Computed values

cobalt disilicide (Fm-3m), Al substituting for Si; r2SCAN; Bader charge of Al: 2.20 e; magnetic moment of Al: 0.0 μB; relaxation volume: 3.1 Å³; shortest Al-Co distance: 2.37 Å; shortest Al-Si distance: 2.66 Å
diffusion of the Ge interstitial or interstitialcy in bulk diamond-cubic Si, charge state q = 0; HSE06 (remark: not checked against measurements); migration barrier: 0.68 eV
F on O's site in amorphous In-Ga-Zn oxide (In:Ga:Zn = 1:3:2), at an O site originally bonded to Ga at 1.82 Å, Ga at 1.88 Å, Zn at 1.94 Å, Fermi level at the conduction band minimum, against ½F2 and ½O2; HSE06 (remark: a learned potential made the glass; not checked against measurements; one site in one model; the ion has left its site, so it's more like an interstitial near a neutral vacancy); formation energy (charge -1): 0.24 eV
InGaZnO4 (P2/m), Ga on Zn's site, Ga and Zn ordered in rows, charge +1, atom: O with 3 Ga at 1.90 to 1.95 Å and 1 Zn at 2.42 Å, 1.9 Å from the defect; HSE06 ΔSCF on r2SCAN geometries (remark: such values missed their lab check); core-level O 1s binding-energy shift (relative to the same site in the perfect crystal): 0.83 eV; core-level O 1s binding-energy shift (relative to the mean over O's sites in the perfect crystal): 1.10 eV
corundum (alumina), Ir substituting for Al, N↑ − N↓ equivalent to 0 μB at q = 0 and 1 μB at q = -1; HSE06 (remark: such energies were too low in their lab check); vertical photoionization energy (electron release from charge -1): 3.57 eV; vertical emission energy if radiative (hole capture at charge -1): 4.54 eV
an adlayer of AlCl on Mo(110), 1.12 nm² cell; rev-vdW-DF2 (remark: at best metastable in rev-vdW-DF2; lies above a mixture of thinner and denser layers in rev-vdW-DF2); work function (5.3 per nm²): 5.09 eV; mean Bader charge per adsorbate (5.3 per nm²): 0.32 e
gaseous Sc(N(CH3)2)3, 10 Pa in 100 Pa of N2; unimolecular rate theory on PBE0-D3(BJ) (remark: the same calculation in ωB97M-V missed its lab check on main-group rates; the vapour is mostly oligomers, which may decompose faster; faster routes may be missing); log10 of an upper bound on the total one-step unimolecular decomposition rate by way of monomers in s⁻¹ (100 °C): -19.9; log10 of an upper bound on the total one-step unimolecular decomposition rate by way of monomers in s⁻¹ (200 °C): -10.2; log10 of an upper bound on the total one-step unimolecular decomposition rate by way of monomers in s⁻¹ (300 °C): -3.9; log10 of an upper bound on the total one-step unimolecular decomposition rate by way of monomers in s⁻¹ (400 °C): 0.6; temperature at which an upper bound on the total one-step unimolecular decomposition rate by way of monomers reaches 0.01 s⁻¹: 340 °C
CoF3 + F⁻ channel of DEA to gaseous CoF4; B2GP-PLYP-D3(BJ)//ωB97X-D3(BJ) (remark: not checked against measurements); thermochemical threshold energy at 0 K: -1.62 eV
the reaction CHOH* → CH* + OH* on Ru(0001); optB88-vdW//rev-vdW-DF2 (remark: the same calculation in rev-vdW-DF2 missed its lab check); activation barrier from the adsorbed reactant: 0.33 eV
Mg2Ir5BeB2 (P4/mbm), r2SCAN-relaxed structure; PBEsol; product ρλ of resistivity and mean free path (constant mean free path, along a): 21.1 ×10⁻¹⁶ Ω m²; product ρλ of resistivity and mean free path (constant mean free path, along c): 6.27 ×10⁻¹⁶ Ω m²; product ρλ of resistivity and mean free path (constant mean free path, from the conductivity's mean over directions): 11.8 ×10⁻¹⁶ Ω m²
pentatitanium trisilicide (P6_3/mcm), (10-10) surface, outer planes as cut: Ti2/Ti2/Ti2Si2/Ti2 at depths of 0.0/0.5/2.2/3.8 Å; RPBE//rev-vdW-DF2 (remark: not checked against measurements); surface energy (at mid-range chemical potentials): 2.81 J/m²
molybdenum disilicide (I4/mmm), Pt substituting for Si; r2SCAN (remark: not checked against measurements; may not be converged with the cell's size); solution energy (against bulk Pt and bulk Si): 2.35 eV